First-principles data

Q: What does rev-vdW-DF2//r2SCAN+rVV10 give for SbMe3 adsorbed on α-cristobalite SiO2(101) with 4.9 single silanols per nm² (adsorbed without dissociation, 0.61/nm²) (remark: the same calculation in r2SCAN+rVV10 missed its lab check)?
A: The adsorption energy (negative if bound) is -0.43 eV.

Task: estimate the RPA@PBEsol//r2SCAN+rVV10 result for HNMe2 adsorbed on bare α-Al2O3(0001) (adsorbed without dissociation, 0.73/nm²).
Answer: adsorption energy (negative if bound) -2.06 eV

Q: What does ωB97M-V//r2SCAN+rVV10 give for hydroxylated monoclinic HfO2(-111) (2.3 terminal OH and 2.3 bridging OH per nm²) with adsorbed Mo(CO)6 (adsorbed without dissociation, 0.76/nm²) (remark: not checked against measurements; a bond of the surface opens)?
A: The adsorption energy (negative if bound) is -0.97 eV.

Task: estimate the HSE06-D3//r2SCAN+rVV10 result for CF2 adsorbed on bare Si(100), with buckled dimers (p(2×2)) (coverage 0.85 per nm², intact) (remark: the same calculation in r2SCAN+rVV10 missed its lab check).
Answer: adsorption energy (negative if bound) -2.42 eV